Calculated properties

With r2SCAN, we obtain for tetragonal Tl3ReClF6 (space group P4/mbm) a mean Bader basin volume (Tl) of 29.6 Å³, a mean Bader basin volume (Re) of 11.5 Å³, a mean Bader basin volume (Cl) of 28.9 Å³ and a mean Bader basin volume (F) of 15.1 Å³.

Calculations on orthorhombic BaSrCuGeSi2 (space group Fmmm) with r2SCAN yield a mean Bader basin volume (Ba) of 26.6 Å³, a mean Bader basin volume (Sr) of 20.6 Å³, a mean Bader basin volume (Cu) of 20.6 Å³, a mean Bader basin volume (Ge) of 28.4 Å³ and a mean Bader basin volume (Si) of 25.3 Å³.

Calculations on orthorhombic Ag4ClF3 (space group Pmmn) with r2SCAN yield a mean Bader basin volume (Ag) of 18.1 Å³, a mean Bader basin volume (Cl) of 19.8 Å³ and a mean Bader basin volume (F) of 12.5 Å³.

Calculations on tetragonal LaAuSi3 (lanthanum gold silicide) (space group I4mm) with r2SCAN yield a mean Bader basin volume (La) of 21.2 Å³, a mean Bader basin volume (Au) of 24.1 Å³ and a mean Bader basin volume (Si) of 16.9 Å³.

Calculations on Li3Sc2(PO4)3 (space group P21/c) with r2SCAN yield a mean Bader basin volume (Li) of 3.4 Å³, a mean Bader basin volume (Sc) of 8.4 Å³, a mean Bader basin volume (P) of 2.8 Å³ and a mean Bader basin volume (O) of 16.7 Å³.

Calculations on rhombohedral La-Rh-Ir-Au compound La8RhIr3Au3 (space group R-3m) with r2SCAN yield a mean Bader basin volume (La) of 25.7 Å³, a mean Bader basin volume (Rh) of 29.4 Å³, a mean Bader basin volume (Ir) of 33.4 Å³ and a mean Bader basin volume (Au) of 36.5 Å³.

Calculations on triclinic C28H38Br2Cu2N2P2PtS2 (space group P-1) with r2SCAN+rVV10 yield a mean Bader basin volume (S) of 26.5 Å³ and a mean Bader basin volume (Br) of 36.7 Å³.

Calculations on orthorhombic BaLaAgTeSe2 (space group Cmcm) with r2SCAN+rVV10 yield a mean Bader basin volume (Ag) of 21.6 Å³, a mean Bader basin volume (Ba) of 28.6 Å³, a mean Bader basin volume (La) of 22.2 Å³, a mean Bader basin volume (Te) of 40.4 Å³ and a mean Bader basin volume (Se) of 37.6 Å³.

Calculations on tetragonal ZnBeSe2 (zinc beryllium selenide) (space group I-42d) with r2SCAN yield a mean Bader basin volume (Zn) of 14.2 Å³, a mean Bader basin volume (Be) of 2.4 Å³ and a mean Bader basin volume (Se) of 31.2 Å³.

Calculations on orthorhombic Ti-Ta-Sn compound Ti12TaSn3 (space group Pmmm) with r2SCAN yield a mean Bader basin volume (Ti) of 14.3 Å³, a mean Bader basin volume (Ta) of 29.5 Å³ and a mean Bader basin volume (Sn) of 28.9 Å³.

With r2SCAN, we obtain for orthorhombic Pd-Au-Ga compound Pd4AuGa (space group Cmmm) a mean Bader basin volume (Pd) of 15.7 Å³, a mean Bader basin volume (Au) of 17.0 Å³ and a mean Bader basin volume (Ga) of 11.8 Å³.

Calculations on tetragonal LaPdCuSb2 (lanthanum palladium copper antimonide) (space group P4/nmm) with r2SCAN yield a mean Bader basin volume (La) of 23.4 Å³, a mean Bader basin volume (Pd) of 20.4 Å³, a mean Bader basin volume (Cu) of 15.8 Å³ and a mean Bader basin volume (Sb) of 26.3 Å³.

With r2SCAN+U+rVV10, we obtain for triclinic CrSn2F6 (chromium tin fluoride) (space group P-1) a mean Bader basin volume (Cr) of 13.5 Å³, a mean Bader basin volume (Sn) of 20.2 Å³ and a mean Bader basin volume (F) of 14.1 Å³.

Calculations on rhombohedral ScI3 (scandium iodide) (space group R-3) with r2SCAN+rVV10 yield a mean Bader basin volume (Sc) of 11.3 Å³ and a mean Bader basin volume (I) of 46.6 Å³.

Calculations on Sn6TeSe3S2 (space group C2/m) with r2SCAN+rVV10 yield a mean Bader basin volume (Sn) of 24.1 Å³, a mean Bader basin volume (Te) of 36.5 Å³, a mean Bader basin volume (Se) of 30.1 Å³ and a mean Bader basin volume (S) of 27.3 Å³.

With r2SCAN, we obtain for kuznetsovite (Hg3(AsO4)Cl) a mean Bader basin volume (Hg) of 20.5 Å³, a mean Bader basin volume (As) of 7.7 Å³, a mean Bader basin volume (O) of 14.0 Å³ and a mean Bader basin volume (Cl) of 26.4 Å³.

Calculations on MoPdPt14 (space group P4/mmm) with r2SCAN yield a mean Bader basin volume (Mo) of 11.9 Å³, a mean Bader basin volume (Pd) of 13.3 Å³ and a mean Bader basin volume (Pt) of 15.6 Å³.

With r2SCAN, we obtain for SrGdCuSe2S (space group Cmcm) a mean Bader basin volume (Sr) of 19.2 Å³, a mean Bader basin volume (Gd) of 16.6 Å³, a mean Bader basin volume (Cu) of 14.2 Å³, a mean Bader basin volume (Se) of 32.6 Å³ and a mean Bader basin volume (S) of 26.6 Å³.

With r2SCAN, we obtain for orthorhombic Sc3SnSe2 (scandium tin selenide) (space group Immm) a mean Bader basin volume (Sc) of 11.9 Å³, a mean Bader basin volume (Sn) of 36.1 Å³ and a mean Bader basin volume (Se) of 30.5 Å³.

With r2SCAN, we obtain for triclinic Au5Si2Bi2 (space group P-1) a mean Bader basin volume (Au) of 23.7 Å³, a mean Bader basin volume (Si) of 13.1 Å³ and a mean Bader basin volume (Bi) of 25.4 Å³.

With r2SCAN, we obtain for cubic AlTi4Se4S4 (space group F-43m) a mean Bader basin volume (Al) of 6.4 Å³, a mean Bader basin volume (Ti) of 9.7 Å³, a mean Bader basin volume (Se) of 30.5 Å³ and a mean Bader basin volume (S) of 27.7 Å³.

Calculations on AcBiCr2O6 (space group R3) with r2SCAN+U yield a mean Bader basin volume (Bi) of 17.4 Å³, a mean Bader basin volume (Cr) of 7.5 Å³, a mean Bader basin volume (Ac) of 19.5 Å³ and a mean Bader basin volume (O) of 11.6 Å³.

With r2SCAN, we obtain for orthorhombic CsAuO2 (cesium gold oxide) (space group Cmcm) a mean Bader basin volume (Cs) of 36.8 Å³, a mean Bader basin volume (Au) of 22.5 Å³ and a mean Bader basin volume (O) of 15.8 Å³.

Calculations on tetragonal Yb3SbIBr2 (space group P4/mmm) with r2SCAN+rVV10 yield a mean Bader basin volume (Yb) of 17.9 Å³, a mean Bader basin volume (Sb) of 45.3 Å³, a mean Bader basin volume (I) of 46.0 Å³ and a mean Bader basin volume (Br) of 38.8 Å³.

Calculations on orthorhombic La2AuInSe5 (lanthanum gold indium selenide) (space group Cmc21) with r2SCAN+rVV10 yield a mean Bader basin volume (La) of 21.9 Å³, a mean Bader basin volume (Au) of 24.0 Å³, a mean Bader basin volume (In) of 18.2 Å³ and a mean Bader basin volume (Se) of 29.7 Å³.

Calculations on Li2MgPdO4 (space group P2/m) with r2SCAN yield a mean Bader basin volume (Li) of 3.0 Å³, a mean Bader basin volume (Mg) of 4.3 Å³, a mean Bader basin volume (Pd) of 10.8 Å³ and a mean Bader basin volume (O) of 13.0 Å³.

With r2SCAN, we obtain for hexagonal Hf-Mo-Fe compound Hf9Mo4Fe (space group P63/mmc) a mean Bader basin volume (Hf) of 18.1 Å³, a mean Bader basin volume (Mo) of 22.0 Å³ and a mean Bader basin volume (Fe) of 21.7 Å³.

With r2SCAN, we obtain for hexagonal Nb2BS (space group P63/mmc) a mean Bader basin volume (Nb) of 12.8 Å³, a mean Bader basin volume (B) of 12.3 Å³ and a mean Bader basin volume (S) of 18.9 Å³.

With r2SCAN, we obtain for monoclinic Sr-Mg-Al compound SrMg11Al (space group C2/m) a mean Bader basin volume (Sr) of 22.8 Å³, a mean Bader basin volume (Mg) of 17.1 Å³ and a mean Bader basin volume (Al) of 67.5 Å³.

With r2SCAN, we obtain for Y5Pd4In (space group P4/mmm) a mean Bader basin volume (Y) of 16.0 Å³, a mean Bader basin volume (Pd) of 27.7 Å³ and a mean Bader basin volume (In) of 33.3 Å³.

With r2SCAN+U+rVV10, we obtain for monoclinic MnInIBr2 (space group P21/m) a mean Bader basin volume (Mn) of 14.8 Å³, a mean Bader basin volume (In) of 32.2 Å³, a mean Bader basin volume (I) of 46.9 Å³ and a mean Bader basin volume (Br) of 38.2 Å³.

Calculations on monoclinic RbCrSnO4 (rubidium chromium tin oxide) (space group Pm) with r2SCAN+U yield a mean Bader basin volume (Rb) of 24.7 Å³, a mean Bader basin volume (Cr) of 8.1 Å³, a mean Bader basin volume (Sn) of 10.3 Å³ and a mean Bader basin volume (O) of 14.9 Å³.